Relaxed structures from a DFT study of these cases:
- C on N's site with added H near the interface of pseudomorphic Al0.25Ga0.75N on GaN(0001)
- C on N's site near the interface of pseudomorphic Al0.25Ga0.75N on GaN(0001)

They can include metastable forms and reference structures, such as a clean host or a free molecule. Learned potentials proposed many of the starting structures, and made any amorphous part.

A periodic cell (Al20CGa140HN159), relaxed in r2SCAN:
321
Lattice="12.7344 0 0 0 11.0283 0 0 0 25.7721" pbc="T T T"
N 3.174 1.834 0.663
N 6.355 1.835 0.707
N 9.54 1.832 0.663
N 12.726 1.837 0.707
N 1.581 4.592 0.709
N 4.765 4.592 0.708
N 7.945 4.591 0.71
N 11.133 4.591 0.709
N 6.356 7.349 0.664
N 12.726 7.35 0.664
N 3.175 7.352 0.711
N 9.542 7.351 0.708
N 1.584 10.104 0.711
N 4.764 10.105 0.712
N 7.951 10.102 0.709
N 11.133 10.101 0.708
Ga 1.588 0.919 1.335
Ga 4.758 0.918 1.337
Ga 7.95 0.915 1.329
Ga 11.13 0.915 1.327
Ga 3.173 3.666 1.334
Ga 6.353 3.671 1.34
Ga 9.539 3.665 1.33
Ga 12.725 3.673 1.344
Ga 1.577 6.434 1.335
Ga 4.77 6.433 1.336
Ga 7.944 6.436 1.33
Ga 11.139 6.435 1.333
Ga 3.174 9.187 1.35
Ga 6.356 9.18 1.336
Ga 9.542 9.186 1.347
Ga 12.726 9.18 1.338
N 1.583 0.916 3.287
N 4.759 0.915 3.292
N 7.94 0.908 3.281
N 11.133 0.909 3.277
N 3.171 3.668 3.286
N 6.346 3.668 3.289
N 9.532 3.664 3.285
N 12.721 3.673 3.292
N 1.58 6.434 3.287
N 4.765 6.429 3.291
N 7.946 6.436 3.285
N 11.135 6.434 3.287
N 3.172 9.187 3.3
N 6.353 9.182 3.291
N 9.54 9.184 3.299
N 12.725 9.183 3.294
Ga 3.168 1.835 3.935
Ga 6.352 1.831 3.925
Ga 9.538 1.814 3.902
Ga 12.722 1.833 3.925
Ga 1.581 4.594 3.924
Ga 4.757 4.59 3.927
Ga 7.934 4.596 3.9
Ga 11.128 4.594 3.914
Ga 3.172 7.348 3.932
Ga 6.354 7.347 3.931
Ga 9.543 7.346 3.929
Ga 12.726 7.347 3.936
Ga 1.581 10.109 3.932
Ga 4.764 10.106 3.931
Ga 7.945 10.099 3.925
Ga 11.134 10.104 3.929
N 3.167 1.836 5.889
N 6.352 1.832 5.883
N 9.53 1.797 5.85
N 12.717 1.831 5.867
N 1.582 4.599 5.863
N 4.758 4.591 5.882
N 7.917 4.6 5.853
N 11.097 4.591 5.864
N 6.357 7.345 5.887
N 9.543 7.345 5.889
N 12.724 7.343 5.894
N 3.176 7.351 5.887
N 1.583 10.109 5.886
N 4.766 10.107 5.887
N 7.945 10.092 5.881
N 11.132 10.101 5.885
Ga 9.493 3.644 6.392
Ga 1.568 0.924 6.53
Ga 4.757 0.917 6.524
Ga 7.937 0.898 6.511
Ga 11.137 0.914 6.52
Ga 3.161 3.677 6.521
Ga 6.344 3.67 6.516
Ga 12.71 3.682 6.538
Ga 1.587 6.423 6.528
Ga 4.764 6.427 6.521
Ga 7.951 6.429 6.514
Ga 11.132 6.418 6.522
Ga 3.173 9.189 6.525
Ga 6.352 9.181 6.521
Ga 9.541 9.185 6.524
Ga 12.727 9.189 6.516
N 9.381 3.518 8.36
N 1.583 0.915 8.486
N 4.763 0.918 8.48
N 7.91 0.871 8.469
N 11.121 0.891 8.479
N 3.213 3.677 8.477
N 6.376 3.672 8.478
H 10.386 3.678 8.454
C 12.722 3.681 8.489
N 4.781 6.426 8.479
N 7.97 6.426 8.477
N 1.613 6.455 8.488
N 11.149 6.519 8.492
N 0.008 9.222 8.474
N 3.186 9.193 8.483
N 6.352 9.171 8.478
N 9.536 9.19 8.484
Ga 9.502 1.718 9.12
Ga 3.168 1.842 9.113
Ga 6.35 1.831 9.114
Ga 12.715 1.854 9.136
Ga 1.62 4.585 9.117
Ga 4.784 4.592 9.117
Ga 7.945 4.606 9.121
Ga 6.364 7.342 9.115
Ga 0.051 7.42 9.117
Ga 3.198 7.358 9.12
Ga 9.539 7.369 9.135
Ga 1.602 10.127 9.12
Ga 4.772 10.111 9.117
Ga 7.933 10.082 9.119
Ga 11.138 10.101 9.12
Ga 11.518 4.868 9.32
N 3.184 1.842 11.072
N 6.368 1.838 11.072
N 9.55 1.837 11.063
N 12.733 1.823 11.112
N 1.617 4.606 11.102
N 4.787 4.598 11.076
N 7.976 4.598 11.067
N 0.008 7.362 11.077
N 3.194 7.354 11.08
N 6.374 7.35 11.07
N 9.55 7.359 11.09
N 1.596 10.112 11.079
N 4.781 10.113 11.076
N 7.953 10.112 11.077
N 11.144 10.108 11.08
N 11.159 4.644 11.165
Ga 1.598 0.919 11.723
Ga 4.772 0.922 11.713
Ga 7.954 0.921 11.72
Ga 11.143 0.916 11.726
Ga 0.036 3.662 11.734
Ga 3.198 3.677 11.723
Ga 6.374 3.676 11.702
Ga 9.558 3.675 11.71
Ga 1.603 6.439 11.726
Ga 4.782 6.434 11.717
Ga 7.961 6.436 11.722
Ga 0.007 9.201 11.724
Ga 3.188 9.193 11.706
Ga 6.365 9.188 11.717
Ga 9.546 9.201 11.713
Ga 11.144 6.489 11.777
N 6.375 3.679 13.649
N 1.629 0.938 13.685
N 4.748 0.939 13.675
N 7.991 0.94 13.676
N 11.109 0.938 13.684
N 3.193 3.642 13.684
N 9.557 3.642 13.67
N 0.009 3.678 13.674
N 1.564 6.458 13.687
N 4.81 6.453 13.677
N 7.931 6.452 13.679
N 11.176 6.47 13.713
N 0.003 9.161 13.683
N 3.187 9.193 13.654
N 6.369 9.155 13.677
N 9.55 9.195 13.658
Ga 0.003 1.836 14.299
Al 3.188 1.84 14.284
Ga 6.368 1.841 14.293
Al 9.552 1.841 14.283
Ga 1.602 4.6 14.3
Ga 4.783 4.597 14.294
Ga 7.965 4.595 14.294
Ga 11.148 4.598 14.297
Al 0.01 7.363 14.299
Ga 3.189 7.356 14.296
Al 6.369 7.353 14.282
Ga 9.545 7.362 14.31
Ga 1.597 10.113 14.298
Ga 4.777 10.112 14.293
Ga 7.958 10.113 14.296
Ga 11.143 10.112 14.3
N 3.186 1.84 16.177
N 9.55 1.841 16.175
N 6.368 1.876 16.248
N 4.81 4.58 16.25
N 7.93 4.579 16.248
N 0.004 7.357 16.187
N 6.369 7.354 16.174
N 4.745 10.093 16.249
N 0.001 1.874 16.254
N 1.564 4.58 16.255
N 11.174 4.58 16.252
N 3.187 7.39 16.251
N 9.548 7.392 16.259
N 1.624 10.093 16.253
N 7.99 10.095 16.25
N 11.111 10.092 16.254
Al 0.002 3.678 16.85
Al 6.369 3.678 16.85
Ga 1.599 0.924 16.856
Ga 4.77 0.924 16.854
Ga 7.965 0.925 16.855
Ga 11.136 0.925 16.856
Ga 3.187 3.671 16.855
Ga 9.552 3.671 16.856
Ga 1.59 6.439 16.859
Ga 4.783 6.438 16.855
Ga 7.951 6.437 16.858
Ga 11.15 6.439 16.857
Ga 0.001 9.188 16.86
Al 3.185 9.192 16.851
Ga 6.367 9.185 16.854
Al 9.549 9.194 16.855
N 6.366 3.676 18.74
N 12.733 3.677 18.74
N 3.182 9.191 18.741
N 9.548 9.192 18.743
N 1.623 0.939 18.811
N 4.741 0.938 18.809
N 7.99 0.939 18.809
N 11.107 0.939 18.811
N 3.183 3.639 18.81
N 9.549 3.639 18.811
N 1.558 6.453 18.813
N 4.807 6.453 18.81
N 7.923 6.452 18.811
N 11.174 6.453 18.811
N 6.365 9.152 18.809
N 12.732 9.154 18.814
Al 3.182 1.839 19.413
Ga 6.365 1.845 19.415
Al 9.548 1.839 19.414
Ga 12.733 1.846 19.414
Ga 1.585 4.592 19.415
Ga 4.78 4.592 19.414
Ga 7.951 4.592 19.416
Ga 11.147 4.592 19.415
Ga 3.183 7.36 19.416
Al 6.365 7.353 19.414
Ga 9.549 7.359 19.415
Al 12.733 7.353 19.414
Ga 1.597 10.107 19.416
Ga 4.768 10.106 19.415
Ga 7.962 10.107 19.415
Ga 11.134 10.107 19.416
N 3.18 1.837 21.3
N 9.546 1.837 21.301
N 6.363 7.352 21.301
N 12.73 7.351 21.301
N 6.363 1.875 21.37
N 12.73 1.875 21.37
N 1.555 4.575 21.37
N 4.804 4.576 21.37
N 7.921 4.575 21.371
N 11.171 4.575 21.37
N 3.18 7.39 21.371
N 9.546 7.389 21.37
N 1.621 10.09 21.371
N 4.738 10.089 21.37
N 7.987 10.09 21.37
N 11.105 10.09 21.371
Ga 1.594 0.922 21.974
Ga 4.764 0.922 21.974
Ga 7.96 0.922 21.974
Ga 11.132 0.922 21.974
Ga 3.179 3.668 21.974
Al 6.362 3.675 21.975
Ga 9.546 3.668 21.974
Al 12.73 3.675 21.975
Ga 1.581 6.436 21.974
Ga 4.777 6.436 21.974
Ga 7.948 6.436 21.974
Ga 11.145 6.436 21.974
Al 3.179 9.19 21.976
Ga 6.362 9.182 21.975
Al 9.546 9.189 21.974
Ga 12.73 9.182 21.974
N 1.62 0.937 23.928
N 4.733 0.936 23.928
N 7.986 0.936 23.928
N 11.101 0.937 23.929
N 3.176 3.633 23.928
N 9.543 3.634 23.929
N 6.359 3.674 23.866
N 12.727 3.675 23.865
N 1.55 6.452 23.929
N 4.803 6.452 23.928
N 7.917 6.451 23.929
N 11.171 6.452 23.928
N 6.359 9.148 23.929
N 12.728 9.148 23.928
N 3.177 9.188 23.866
N 9.543 9.188 23.865
Al 3.176 1.836 24.539
Ga 6.358 1.839 24.529
Al 9.543 1.835 24.539
Ga 12.728 1.84 24.53
Ga 1.581 4.591 24.531
Ga 4.771 4.591 24.53
Ga 7.947 4.591 24.53
Ga 11.139 4.591 24.531
Ga 3.177 7.355 24.532
Al 6.359 7.35 24.54
Ga 9.544 7.355 24.53
Al 12.728 7.35 24.54
Ga 1.589 10.105 24.532
Ga 4.764 10.105 24.533
Ga 7.955 10.103 24.531
Ga 11.132 10.103 24.53

A periodic cell (Al20CGa140HN159, charge +1, net moment 1 μB), relaxed in HSE06:
321
Lattice="12.7344 0 0 0 11.0283 0 0 0 25.7721" pbc="T T T"
N 3.182 1.839 0.666
N 6.365 1.839 0.707
N 9.544 1.833 0.66
N 12.73 1.838 0.715
N 1.589 4.595 0.717
N 4.776 4.595 0.709
N 7.953 4.594 0.705
N 11.142 4.591 0.714
N 0 7.351 0.667
N 3.184 7.356 0.711
N 6.367 7.353 0.664
N 9.549 7.351 0.707
N 1.592 10.107 0.709
N 4.773 10.11 0.709
N 7.959 10.106 0.708
N 11.138 10.102 0.708
Ga 1.597 0.919 1.322
Ga 4.769 0.922 1.326
Ga 7.958 0.918 1.325
Ga 11.127 0.915 1.315
Ga 3.186 3.67 1.325
Ga 6.365 3.674 1.333
Ga 9.542 3.665 1.314
Ga 12.733 3.675 1.335
Ga 1.589 6.44 1.325
Ga 4.781 6.438 1.324
Ga 7.952 6.435 1.323
Ga 11.146 6.438 1.321
Ga 0 9.184 1.325
Ga 3.183 9.194 1.338
Ga 6.365 9.185 1.326
Ga 9.546 9.186 1.337
N 1.593 0.919 3.287
N 4.769 0.925 3.289
N 7.953 0.915 3.289
N 11.124 0.907 3.277
N 3.184 3.679 3.293
N 6.364 3.673 3.289
N 9.537 3.663 3.276
N 12.731 3.672 3.31
N 1.596 6.438 3.293
N 4.781 6.439 3.286
N 7.957 6.433 3.286
N 11.147 6.434 3.287
N 0.001 9.186 3.291
N 3.184 9.2 3.294
N 6.364 9.189 3.288
N 9.544 9.181 3.295
Ga 3.181 1.841 3.922
Ga 6.363 1.838 3.919
Ga 9.54 1.83 3.917
Ga 12.72 1.814 3.878
Ga 1.591 4.598 3.887
Ga 4.784 4.603 3.912
Ga 7.951 4.595 3.907
Ga 11.12 4.593 3.879
Ga 9.549 7.345 3.92
Ga 0.003 7.35 3.922
Ga 3.197 7.365 3.913
Ga 6.371 7.356 3.923
Ga 1.591 10.11 3.923
Ga 4.778 10.116 3.918
Ga 7.955 10.105 3.92
Ga 11.136 10.095 3.909
N 12.688 1.752 5.835
N 11.063 4.593 5.837
N 6.366 1.843 5.882
N 9.541 1.829 5.886
N 3.176 1.85 5.888
N 4.826 4.617 5.872
N 7.94 4.604 5.869
N 1.803 4.726 5.852
N 0.01 7.344 5.887
N 9.561 7.33 5.884
N 3.234 7.41 5.873
N 6.383 7.364 5.883
N 1.589 10.119 5.888
N 4.789 10.131 5.879
N 7.963 10.103 5.882
N 11.129 10.064 5.872
Ga 11.087 0.832 6.518
Ga 1.586 0.927 6.523
Ga 4.779 0.925 6.522
Ga 7.942 0.906 6.52
Ga 3.302 3.67 6.531
Ga 6.378 3.677 6.522
Ga 9.467 3.668 6.517
Ga 7.96 6.434 6.52
Ga 11.153 6.421 6.521
Ga 4.798 6.452 6.521
Ga 1.655 6.558 6.53
Ga 0 9.189 6.52
Ga 3.204 9.232 6.521
Ga 6.368 9.196 6.52
Ga 9.537 9.161 6.519
Ga 12.314 3.422 6.575
H 1.167 4.386 6.567
C 0.037 3.685 8.422
N 1.569 0.945 8.479
N 4.766 0.929 8.477
N 7.946 0.909 8.476
N 11.114 0.886 8.475
N 3.218 3.687 8.475
N 6.37 3.675 8.479
N 9.528 3.663 8.475
N 4.785 6.445 8.477
N 7.962 6.425 8.477
N 11.159 6.402 8.479
N 1.624 6.472 8.474
N 3.185 9.217 8.479
N 6.364 9.194 8.477
N 9.546 9.168 8.478
N 12.73 9.186 8.477
Ga 6.36 1.837 9.123
Ga 9.529 1.821 9.123
Ga 3.179 1.853 9.123
Ga 1.629 4.627 9.116
Ga 4.792 4.612 9.13
Ga 7.942 4.596 9.133
Ga 0.014 7.346 9.123
Ga 9.545 7.338 9.127
Ga 3.208 7.378 9.129
Ga 6.374 7.36 9.12
Ga 1.584 10.11 9.124
Ga 4.781 10.123 9.124
Ga 7.954 10.102 9.122
Ga 11.132 10.08 9.13
Ga 12.684 1.783 9.175
Ga 11.074 4.588 9.18
N 3.179 1.843 11.07
N 6.365 1.837 11.075
N 9.546 1.834 11.071
N 12.723 1.823 11.101
N 1.605 4.606 11.074
N 4.778 4.602 11.079
N 7.962 4.594 11.08
N 11.129 4.593 11.101
N 0.003 7.35 11.069
N 9.554 7.343 11.075
N 3.191 7.358 11.078
N 6.373 7.354 11.069
N 1.587 10.113 11.073
N 4.779 10.116 11.076
N 7.957 10.107 11.074
N 11.142 10.104 11.079
Ga 1.598 0.918 11.729
Ga 4.771 0.923 11.721
Ga 7.954 0.915 11.721
Ga 11.125 0.91 11.738
Ga 0.011 3.679 11.707
Ga 3.188 3.679 11.723
Ga 6.365 3.675 11.714
Ga 9.538 3.662 11.739
Ga 1.598 6.44 11.723
Ga 4.782 6.439 11.723
Ga 7.957 6.433 11.725
Ga 11.148 6.441 11.731
Ga 0.001 9.187 11.723
Ga 3.186 9.197 11.71
Ga 6.367 9.189 11.72
Ga 9.547 9.185 11.711
N 0.002 3.676 13.649
N 1.622 0.937 13.679
N 4.744 0.938 13.675
N 7.987 0.935 13.676
N 11.107 0.933 13.685
N 3.184 3.642 13.676
N 9.548 3.638 13.685
N 6.367 3.676 13.655
N 7.929 6.449 13.678
N 1.563 6.452 13.677
N 4.806 6.452 13.677
N 11.174 6.45 13.68
N 0 9.155 13.676
N 3.182 9.193 13.652
N 6.366 9.155 13.675
N 9.549 9.187 13.653
Al 3.184 1.84 14.285
Ga 6.365 1.839 14.299
Al 9.546 1.834 14.291
Ga 12.733 1.84 14.298
Ga 1.591 4.595 14.298
Ga 4.777 4.595 14.299
Ga 7.954 4.594 14.303
Ga 11.145 4.592 14.299
Al 0.002 7.352 14.286
Ga 3.185 7.356 14.298
Al 6.367 7.353 14.284
Ga 9.55 7.353 14.302
Ga 1.593 10.108 14.3
Ga 4.773 10.11 14.297
Ga 7.959 10.107 14.299
Ga 11.139 10.104 14.302
N 3.183 1.838 16.175
N 9.549 1.837 16.18
N 12.733 1.873 16.249
N 1.561 4.577 16.249
N 11.172 4.577 16.25
N 0 7.352 16.176
N 3.183 7.388 16.25
N 6.367 7.352 16.175
N 4.744 10.092 16.249
N 7.989 10.091 16.25
N 6.366 1.872 16.25
N 4.805 4.578 16.25
N 7.928 4.577 16.253
N 9.55 7.386 16.252
N 1.621 10.092 16.251
N 11.111 10.09 16.252
Ga 1.598 0.923 16.856
Ga 4.766 0.923 16.856
Ga 7.964 0.922 16.858
Ga 11.134 0.922 16.857
Al -0.001 3.676 16.852
Ga 3.183 3.668 16.856
Al 6.365 3.676 16.852
Ga 9.55 3.667 16.857
Ga 1.585 6.437 16.856
Ga 4.782 6.438 16.856
Ga 7.95 6.437 16.858
Ga 11.15 6.436 16.857
Ga 0 9.181 16.858
Al 3.183 9.19 16.852
Ga 6.366 9.181 16.856
Al 9.549 9.189 16.853
N -0.001 3.675 18.742
N 6.365 3.676 18.742
N 3.182 9.19 18.742
N 9.549 9.189 18.742
N 1.623 0.938 18.81
N 4.741 0.937 18.81
N 7.99 0.937 18.811
N 11.109 0.937 18.811
N 3.182 3.638 18.81
N 9.55 3.638 18.811
N 1.559 6.451 18.81
N 4.806 6.452 18.81
N 7.925 6.451 18.811
N 11.174 6.451 18.811
N -0.001 9.152 18.811
N 6.365 9.152 18.81
Ga -0.001 1.845 19.415
Al 3.182 1.838 19.413
Ga 6.365 1.845 19.414
Al 9.55 1.837 19.413
Ga 1.584 4.591 19.415
Ga 4.78 4.591 19.414
Ga 7.951 4.59 19.414
Ga 11.149 4.59 19.415
Al -0.001 7.351 19.413
Ga 3.183 7.36 19.414
Al 6.366 7.352 19.412
Ga 9.55 7.359 19.414
Ga 1.598 10.105 19.414
Ga 4.767 10.105 19.413
Ga 7.964 10.104 19.414
Ga 11.135 10.104 19.414
N 3.182 1.838 21.302
N 9.55 1.837 21.302
N -0.001 7.351 21.303
N 6.366 7.352 21.301
N 6.365 1.875 21.37
N 12.733 1.875 21.372
N 1.558 4.576 21.372
N 4.806 4.576 21.371
N 7.925 4.575 21.371
N 11.174 4.576 21.372
N 3.182 7.389 21.371
N 9.55 7.388 21.371
N 1.623 10.091 21.372
N 4.742 10.09 21.37
N 7.99 10.089 21.37
N 11.109 10.09 21.371
Ga 1.598 0.923 21.971
Ga 4.766 0.923 21.97
Ga 7.964 0.922 21.969
Ga 11.134 0.922 21.971
Ga 3.182 3.667 21.971
Al 6.365 3.675 21.971
Ga 9.549 3.667 21.97
Al 12.733 3.675 21.974
Ga 1.583 6.437 21.972
Ga 4.781 6.437 21.971
Ga 7.95 6.437 21.969
Ga 11.149 6.436 21.971
Ga -0.001 9.181 21.97
Al 3.182 9.19 21.972
Ga 6.365 9.181 21.97
Al 9.549 9.189 21.971
N 1.624 0.939 23.931
N 4.739 0.938 23.928
N 7.99 0.937 23.926
N 11.107 0.937 23.93
N 3.181 3.636 23.931
N 9.549 3.636 23.929
N 6.364 3.675 23.866
N 12.733 3.675 23.87
N 1.557 6.452 23.931
N 4.808 6.453 23.929
N 7.923 6.452 23.927
N 11.176 6.451 23.931
N -0.001 9.149 23.929
N 3.182 9.19 23.867
N 6.365 9.15 23.928
N 9.548 9.189 23.866
Al 3.182 1.838 24.535
Ga 6.365 1.841 24.523
Al 9.547 1.835 24.53
Ga 12.732 1.841 24.526
Ga 1.587 4.592 24.527
Ga 4.778 4.593 24.524
Ga 7.952 4.593 24.521
Ga 11.145 4.591 24.525
Al -0.001 7.351 24.535
Ga 3.183 7.357 24.525
Al 6.366 7.352 24.534
Ga 9.549 7.356 24.523
Ga 1.594 10.106 24.524
Ga 4.77 10.107 24.525
Ga 7.961 10.106 24.524
Ga 11.136 10.103 24.523

A periodic cell (Al20CGa140HN159), relaxed in HSE06:
321
Lattice="12.7344 0 0 0 11.0283 0 0 0 25.7721" pbc="T T T"
N 3.179 1.84 0.663
N 6.361 1.843 0.711
N 9.543 1.838 0.661
N 12.729 1.841 0.708
N 1.585 4.597 0.708
N 4.772 4.597 0.709
N 7.948 4.597 0.706
N 11.137 4.597 0.707
N 3.18 7.358 0.708
N 6.361 7.355 0.666
N 9.543 7.358 0.706
N 12.73 7.357 0.66
N 1.589 10.11 0.709
N 4.768 10.112 0.712
N 7.954 10.111 0.71
N 11.135 10.109 0.707
Ga 1.593 0.924 1.33
Ga 4.764 0.925 1.336
Ga 7.957 0.924 1.333
Ga 11.13 0.923 1.327
Ga 3.179 3.672 1.33
Ga 6.36 3.679 1.346
Ga 9.54 3.671 1.323
Ga 12.728 3.679 1.34
Ga 1.582 6.441 1.327
Ga 4.774 6.439 1.334
Ga 7.948 6.439 1.332
Ga 11.142 6.444 1.323
Ga 3.178 9.193 1.347
Ga 6.361 9.187 1.335
Ga 9.544 9.193 1.345
Ga 12.729 9.188 1.332
N 1.589 0.922 3.286
N 4.764 0.925 3.294
N 7.951 0.923 3.291
N 11.128 0.92 3.282
N 3.179 3.676 3.286
N 6.357 3.679 3.299
N 9.534 3.673 3.277
N 12.724 3.681 3.292
N 1.584 6.444 3.282
N 4.771 6.437 3.291
N 7.95 6.437 3.289
N 11.137 6.448 3.277
N 3.178 9.195 3.3
N 6.36 9.192 3.292
N 9.542 9.195 3.297
N 12.728 9.193 3.29
Ga 3.173 1.843 3.936
Ga 6.358 1.84 3.929
Ga 9.543 1.84 3.927
Ga 12.724 1.833 3.911
Ga 1.59 4.605 3.911
Ga 4.766 4.599 3.929
Ga 7.95 4.598 3.925
Ga 11.12 4.607 3.89
Ga 3.178 7.356 3.928
Ga 6.361 7.356 3.932
Ga 9.543 7.356 3.924
Ga 12.729 7.356 3.927
Ga 1.584 10.114 3.929
Ga 4.77 10.115 3.93
Ga 7.951 10.113 3.928
Ga 11.136 10.112 3.927
N 11.094 4.621 5.836
N 3.168 1.846 5.895
N 6.357 1.841 5.887
N 9.543 1.839 5.885
N 12.717 1.838 5.859
N 1.583 4.609 5.859
N 4.765 4.6 5.887
N 7.946 4.597 5.882
N 3.18 7.358 5.885
N 6.362 7.357 5.887
N 9.542 7.358 5.881
N 12.73 7.354 5.885
N 1.584 10.114 5.887
N 4.77 10.117 5.887
N 7.952 10.113 5.886
N 11.136 10.11 5.884
Ga 12.676 3.71 6.422
Ga 1.571 0.923 6.525
Ga 4.763 0.926 6.526
Ga 7.95 0.921 6.521
Ga 11.137 0.919 6.522
Ga 3.17 3.691 6.525
Ga 6.357 3.679 6.522
Ga 9.536 3.678 6.512
Ga 1.59 6.436 6.523
Ga 4.771 6.438 6.524
Ga 7.954 6.435 6.519
Ga 11.133 6.442 6.513
Ga 3.179 9.196 6.522
Ga 6.361 9.195 6.523
Ga 9.543 9.192 6.521
Ga 12.728 9.192 6.522
H 0.966 3.11 8.056
N 1.578 0.906 8.491
N 4.768 0.928 8.482
N 7.951 0.915 8.478
N 11.112 0.877 8.481
C 0.085 3.627 8.453
N 3.192 3.694 8.491
N 6.377 3.675 8.48
N 9.563 3.67 8.471
N 4.784 6.436 8.481
N 7.962 6.426 8.476
N 11.152 6.421 8.472
N 1.617 6.476 8.482
N 3.193 9.201 8.481
N 6.366 9.192 8.479
N 9.542 9.171 8.48
N 12.732 9.187 8.48
Ga 3.173 1.845 9.123
Ga 6.364 1.838 9.116
Ga 9.544 1.829 9.112
Ga 4.789 4.597 9.118
Ga 7.971 4.591 9.113
Ga 11.166 4.578 9.094
Ga 9.555 7.335 9.113
Ga 0.005 7.353 9.113
Ga 3.205 7.372 9.121
Ga 6.375 7.353 9.113
Ga 1.595 10.101 9.118
Ga 4.78 10.12 9.117
Ga 7.958 10.105 9.116
Ga 11.13 10.082 9.12
Ga 12.678 1.759 9.186
Ga 1.634 4.679 9.185
N 3.183 1.838 11.078
N 6.37 1.833 11.074
N 9.554 1.831 11.068
N 12.731 1.806 11.124
N 1.618 4.611 11.124
N 4.785 4.595 11.077
N 7.973 4.591 11.071
N 11.158 4.584 11.057
N 0.008 7.348 11.07
N 6.376 7.35 11.069
N 9.559 7.338 11.071
N 3.195 7.352 11.08
N 1.594 10.103 11.078
N 4.783 10.112 11.076
N 7.961 10.106 11.074
N 11.144 10.099 11.079
Ga 1.603 0.907 11.729
Ga 4.777 0.92 11.715
Ga 7.962 0.916 11.712
Ga 11.129 0.902 11.735
Ga 0.014 3.667 11.7
Ga 3.202 3.672 11.729
Ga 6.378 3.674 11.701
Ga 9.564 3.668 11.706
Ga 1.601 6.449 11.736
Ga 4.786 6.433 11.715
Ga 7.964 6.428 11.711
Ga 11.154 6.423 11.707
Ga 0.003 9.183 11.716
Ga 3.192 9.191 11.706
Ga 6.371 9.185 11.712
Ga 9.552 9.178 11.702
N 6.374 3.673 13.65
N 1.629 0.93 13.686
N 4.75 0.934 13.676
N 7.992 0.933 13.673
N 11.11 0.928 13.688
N 3.193 3.638 13.686
N 9.558 3.638 13.669
N 0.006 3.672 13.651
N 4.811 6.448 13.676
N 7.933 6.446 13.671
N 11.178 6.444 13.669
N 1.568 6.455 13.689
N 0.003 9.152 13.677
N 3.188 9.189 13.654
N 6.371 9.153 13.673
N 9.553 9.184 13.65
Ga 0.003 1.836 14.291
Al 3.19 1.834 14.284
Ga 6.371 1.838 14.291
Al 9.551 1.836 14.28
Ga 1.596 4.592 14.291
Ga 4.785 4.593 14.294
Ga 7.965 4.59 14.288
Ga 11.15 4.589 14.29
Al 6.373 7.35 14.276
Ga 9.556 7.347 14.288
Al 0.002 7.35 14.281
Ga 3.192 7.354 14.297
Ga 1.597 10.103 14.296
Ga 4.779 10.107 14.292
Ga 7.964 10.105 14.29
Ga 11.142 10.1 14.296
N 3.187 1.836 16.177
N 9.551 1.837 16.173
N 0.002 1.87 16.248
N 6.37 1.871 16.247
N 1.564 4.576 16.248
N 4.81 4.577 16.25
N 7.932 4.575 16.245
N 11.175 4.575 16.246
N 0.001 7.35 16.175
N 6.371 7.35 16.171
N 9.553 7.384 16.245
N 4.748 10.09 16.248
N 7.992 10.09 16.246
N 3.188 7.386 16.251
N 1.624 10.088 16.251
N 11.114 10.088 16.25
Ga 11.136 0.921 16.849
Al 0.002 3.674 16.846
Al 6.371 3.674 16.846
Ga 7.954 6.435 16.849
Al 3.186 9.189 16.849
Ga 6.37 9.18 16.85
Al 9.552 9.187 16.846
Ga 1.601 0.921 16.851
Ga 4.771 0.921 16.852
Ga 7.968 0.921 16.85
Ga 3.187 3.667 16.851
Ga 9.553 3.666 16.85
Ga 1.587 6.435 16.85
Ga 4.787 6.436 16.852
Ga 11.151 6.434 16.851
Ga 0.001 9.179 16.853
N 0 3.675 18.738
N 6.368 3.675 18.738
N 3.184 9.19 18.74
N 9.55 9.188 18.738
N 1.624 0.937 18.808
N 4.744 0.937 18.808
N 7.991 0.936 18.807
N 11.11 0.937 18.806
N 3.184 3.638 18.807
N 9.551 3.638 18.807
N 1.56 6.451 18.807
N 4.809 6.451 18.808
N 7.927 6.451 18.806
N 11.175 6.451 18.807
N 0 9.152 18.809
N 6.367 9.152 18.806
Ga 0 1.845 19.41
Al 3.184 1.837 19.409
Ga 6.368 1.845 19.411
Al 9.551 1.837 19.409
Ga 1.585 4.59 19.41
Ga 4.783 4.59 19.41
Ga 7.953 4.59 19.41
Ga 11.15 4.59 19.41
Al 0 7.351 19.409
Ga 3.184 7.359 19.41
Al 6.368 7.352 19.409
Ga 9.551 7.359 19.41
Ga 1.599 10.105 19.411
Ga 4.769 10.104 19.411
Ga 7.966 10.104 19.41
Ga 11.135 10.104 19.41
N 3.182 1.838 21.299
N 9.549 1.838 21.298
N 6.366 7.353 21.298
N 12.733 7.352 21.298
N 6.365 1.876 21.368
N 12.733 1.875 21.367
N 1.558 4.577 21.367
N 4.806 4.577 21.368
N 7.925 4.577 21.367
N 11.173 4.577 21.368
N 3.182 7.39 21.368
N 9.549 7.39 21.367
N 1.623 10.091 21.368
N 4.742 10.091 21.368
N 7.989 10.091 21.367
N 11.108 10.091 21.367
Ga 1.598 0.924 21.97
Ga 4.766 0.924 21.971
Ga 7.964 0.923 21.97
Ga 11.133 0.923 21.97
Ga 3.182 3.668 21.97
Al 6.365 3.676 21.971
Ga 9.548 3.668 21.97
Al 12.732 3.676 21.971
Ga 1.583 6.438 21.97
Ga 4.781 6.438 21.97
Ga 7.949 6.438 21.97
Ga 11.148 6.438 21.97
Al 3.182 9.191 21.972
Ga 6.365 9.182 21.971
Al 9.548 9.191 21.971
Ga 12.732 9.182 21.969
N 1.623 0.94 23.926
N 4.737 0.94 23.927
N 7.988 0.94 23.926
N 11.104 0.94 23.926
N 3.18 3.638 23.926
N 9.546 3.638 23.926
N 6.362 3.677 23.864
N 12.731 3.678 23.864
N 1.555 6.455 23.926
N 4.806 6.454 23.927
N 7.92 6.455 23.926
N 11.173 6.455 23.926
N 3.18 9.192 23.865
N 6.363 9.152 23.928
N 9.546 9.192 23.863
N 12.731 9.153 23.925
Al 3.18 1.839 24.537
Ga 6.363 1.844 24.529
Al 9.546 1.839 24.535
Ga 12.73 1.844 24.527
Ga 1.584 4.594 24.527
Ga 4.776 4.594 24.528
Ga 7.949 4.594 24.526
Ga 11.142 4.594 24.526
Ga 3.181 7.359 24.528
Al 6.363 7.354 24.538
Ga 9.546 7.36 24.526
Al 12.731 7.355 24.534
Ga 1.593 10.108 24.528
Ga 4.767 10.109 24.53
Ga 7.959 10.108 24.529
Ga 11.134 10.107 24.527
